First-principles data

CaGe2Te3 (Immm) was studied in DFT (LDA), where its calculated smallest direct gap equals 0.812 eV.
Measurements on unstrained BaO3Ti (P4mm) find a smallest direct gap of 3.05 eV (298 K, optical absorption). rhombohedral BaO3Ti (+2% biaxial strain in the (10-10) plane) was studied in DFT-r2SCAN, where its calculated smallest direct gap equals 3.314 eV.
ordered Sn0.5Si0.5HfO4 (C2/m) (on the lattice of SnGe2SiO8) was studied in B3LYP, where its calculated smallest direct gap equals 4.819 eV.
Within HISS, Li3NbSe2Te2 (Cmm2) is found to have a calculated smallest direct gap of 3.124 eV.
ordered Sr0.5Ca0.5I2 (Cmmm) was studied in DFT-HSE06, where its calculated smallest direct gap equals 4.748 eV.
GaAlPSb (Pmm2) was studied in sX-LDA, where its calculated smallest direct gap equals 0.690 eV.
Within DFT-r2SCAN, ordered AuScSe0.5S1.5 (Cm) is found to have a calculated smallest direct gap of 1.612 eV.
NaAuO2 (Cmcm) was studied in WC, where its calculated smallest direct gap equals 1.539 eV.
CN (Pnnm) (+1% uniaxial strain along [010]) was studied in B3LYP, where its calculated smallest direct gap equals 6.489 eV, its total energy per atom referenced to zero strain equals 0.923 meV atom⁻¹ and its uniaxial stress (tension positive) equals 4.745 GPa.
Within DFT-HSE06, AgI6InNaY (R3) (+2% biaxial strain in the (0001) plane, other dimensions held) is found to have a calculated smallest direct gap of 3.442 eV, a total energy per atom referenced to zero strain of 3.365 meV atom⁻¹ and a mean in-plane stress σ∥ (positive = tensile) of 0.638 GPa.
ordered YSc0.5In0.5N2 (Cmmm) (at 7.5 GPa) was studied in DFT-HSE06, where its calculated smallest direct gap equals 1.887 eV.
ordered Hf0.5Zr0.5S2 (P2/m) (-3% uniaxial strain along [010]) was studied in HSE06+D3, where its calculated smallest direct gap equals 1.534 eV, its total energy per atom referenced to zero strain equals 9.678 meV atom⁻¹ and its uniaxial stress (tension positive) equals -4.396 GPa.
AgIn2NaS2Te2 (C2) was studied in DFT-HSE06, where its calculated smallest direct gap equals 1.764 eV, its hole conductivity effective mass (directional harmonic mean) equals 0.380 mₑ, its Hill-averaged shear modulus GH equals 12.32 GPa, its isotropic Young's modulus in the Voigt–Reuss–Hill (VRH) scheme equals 32.85 GPa, its VRH Poisson's ratio equals 0.333 and its isotropic aggregate VP equals 3.242 km s⁻¹.
SSeSi (C2/m) was studied in HSE06+D3, where its calculated smallest direct gap equals 3.835 eV.
tetragonal zircon BiO4V (+0.8% biaxial strain in the (001) plane) was studied in HISS, where its calculated smallest direct gap equals 4.328 eV.
ordered Hg0.2Zn0.8Te (R3m) (+3% uniaxial strain along [1-100], other dimensions held) was studied in DFT-r2SCAN, where its calculated smallest direct gap equals 0.725 eV.
Within HSE12, Ba2HSb (P4/nmm) is found to have a calculated smallest direct gap of 1.349 eV.
Within DFT-HSE06, CaSeTe3Zn3 (R3m) is found to have a calculated smallest direct gap of 2.240 eV.
Within DFT-HSE06, Cu2SnTe3 (Imm2) (+1% biaxial strain in the (010) plane) (remark: doubtful) is found to have a calculated smallest direct gap of 0.276 eV.
Within TASK, chalcopyrite BCuSe2 (-4.5% biaxial strain in the (100) plane, other dimensions held) is found to have a calculated smallest direct gap of 1.754 eV.
Mg2CdHgSe4 (Pm) (+1.5% biaxial strain in the (100) plane) was studied in GLLB-SC, where its calculated smallest direct gap equals 1.875 eV.
Within HSE12s, ordered Ge2.5Si0.5N4 (F-43m) (+0.75% biaxial strain in the (111) plane) is found to have a calculated smallest direct gap of 3.327 eV.
Within r2SCAN50, HfLiNO (P-6m2) is found to have a calculated smallest direct gap of 5.922 eV.
Within M05, AuSbSe2 (R-3m) is found to have a calculated smallest direct gap of 3.007 eV.